First-principles data

Q: What does rev-vdW-DF2 give for an ordered monolayer of the carboxylic acid C7HF5O2 (R-COOH → RCOO* + ½ H2, R = pentafluorophenyl) on clean copper (111) surface (3.04 molecules per nm², 1 per cell) (remark: this kind of calculation missed its lab check; such tilts were far too large)?
A: The chain tilt with respect to the substrate normal is 48 °.